First-principles data

SbN2F5 (Immm)
functional: HSE06+D3(BJ)
remark: without LO-TO splitting
highest optical phonon frequency at Γ: 2481 cm-1

In5PAs2Sb2 (Imm2)
functional: r2SCAN
average volume per atom: 30.4 Å³/atom